Ag2Mg3Rh, (101)-oriented film, ~9 Å thick, indexed on the ordered crystal's axes, outermost Ag replaced by Cd by HSE (remark: doubtful) -> density of states within about 0.2 eV of the Fermi level 0.290 states/eV per atom
MgMn2Rh3 (P4/mmm), neutral Rh vacancy (14-fold site), 24-atom cell by SOGGA -> density of states within about 0.4 eV of the Fermi level 0.933 states/eV per atom, spin polarisation near the Fermi level 48.78 %, net spin moment of the cell 31.84 μB, largest spin moment on one atom 3.511 μB
NbVIr6 (P-6m2) by HSE -> density of states within about 0.4 eV of the Fermi level 0.305 states/eV per atom, shear modulus (Hill average) 214.5 GPa, Young's modulus (Hill average) 537.5 GPa, highest zone-centre vibration of the computed cell 231.8 cm⁻¹, Poisson's ratio (Hill average) 0.253, longitudinal speed of sound in a polycrystal 5.828 km/s
rhombohedral AcCsSSe (R3m, No. 160) by GGA-PBEsol (remark: without LO-TO splitting) -> highest zone-center phonon 200 cm-1
YNiGa (Pnma), neutral Y vacancy, 24-atom cell by GGA-PBEsol -> density of states within about 0.4 eV of the Fermi level 0.649 states/eV per atom
triclinic Al4CaMg4N8Sr (P1, No. 1) by HSE -> onset of strong absorption (10 per μm) 4.647 eV, reflectance at 589 nm 13.18 %, refractive index at 589 nm 2.140, extinction coefficient at 589 nm 0.000, refractive index at 193 nm 2.487, extinction coefficient at 193 nm 1.084
monoclinic GaGeTa2V2 (C2/m, No. 12) by r²SCAN -> density 11.15 g/cm³, mean distance to the nearest neighbour 2.645 Å, mean distance from Ga to its 6 nearest neighbours 2.534 Å, mean distance from Ge to its 6 nearest neighbours 2.519 Å
body-centered cubic Au, substitutional Y, substitution level 1/32 by GGA-PBEsol (remark: doubtful) -> substitution energy -2.60 eV
Fe2Si (P-3m1), Al substituting for Fe (next to 3 Fe and 5 Si), 1 in 24 by r²SCAN (remark: doubtful: it includes the strain energy of another functional's geometry) -> substitution energy 0.80 eV
orthorhombic Co3Ir3W2 (Amm2, No. 38), substitutional Ni on the Ir site (site 1 of 2), substitution level 1/12 by BEEF-vdW -> density of states within about 0.4 eV of the Fermi level 0.728 states/eV per atom, spin polarisation near the Fermi level -3.36 %, net spin moment of the cell 7.221 μB, largest spin moment on one atom 0.935 μB
monoclinic B8Co3Fe5 (Pm, No. 6), neutral Co vacancy (site 2 of 3), 32-atom simulation cell by r2SCAN+rVV10 -> density of states within about 0.4 eV of the Fermi level 0.500 states/eV per atom, spin polarisation near the Fermi level -24.35 %, net spin moment of the cell 16.3 μB, largest spin moment on one atom 2.073 μB
cubic AlNbTiW (F-43m, No. 216), neutral W antisite on the Ti site, 32-atom simulation cell by r²SCAN -> mean outward shift of the defect site's first shell of neighbours -0.029 Å, largest shift of a host atom 0.047 Å
trigonal InN6Sc2Y3 (P-3m1, No. 164), neutral N vacancy (next to 3 Sc and 3 Y), 48-atom simulation cell by DFT-LDA -> theoretical widest gap near the Fermi level 0.415 eV, theoretical gap between filled and empty levels 0.000 eV
tetragonal AgNi11Sb3Zn (P4mm, No. 99) by BEEF-vdW -> density of states within about 0.4 eV of the Fermi level 0.779 states/eV per atom
orthorhombic ordered Mg0.75Cd0.25O (Pmn2_1, No. 31), substitutional Hg on the Cd site, substitution level 1/4 by DD-PBE0 -> theoretical widest gap near the Fermi level 4.430 eV, theoretical gap between filled and empty levels 4.430 eV
tetragonal AsLa2O8V (I-4m2, No. 119) by HSE -> onset of strong absorption (10 per μm) 5.568 eV, reflectance at 589 nm 9.354 %, refractive index at 589 nm 1.881, extinction coefficient at 589 nm 0.000, refractive index at 193 nm 2.098, extinction coefficient at 193 nm 0.365